Computed values

Task: estimate the DD-PBE0 on HSE06 geometries result for Os on Hf's site in monoclinic HfO2 [P21/c] (charge 0, spin 1, about C1 symmetry).
Answer: net spin on all the Hf atoms 0.03 electrons, net spin on all the O atoms 0.45 electrons and net spin on all the Os atoms 1.52 electrons